{"formula": "bare Pt(111) versus amorphous SiO2 with 4.1 OH per nm²", "case": "initial uptake of MoCl5 after the inhibitor trimethoxy(propyl)silane (100 Pa; a layer with a one-molecule gap in each cell wherever it stays), precursor at 10 Pa", "xc": "transition-state theory on optB88-vdW//r2SCAN+rVV10 (no better than guessing on published processes)", "remark": "r2SCAN+rVV10 missed its lab check on sticking probabilities; first steps on ideal surfaces, not a film's selectivity; one patch of a glass that a learned potential made; the slab has a lower form; this approach missed its lab check on selectivity; uptake on Pt(111) is rough; uptake on SiO2 may be too low", "log10 of the uptake selectivity for Pt(111) over SiO2 (ratio of rates) at 250 °C": 2.3, "log10 of the uptake selectivity for Pt(111) over SiO2 (ratio of rates) at 400 °C": 2.7}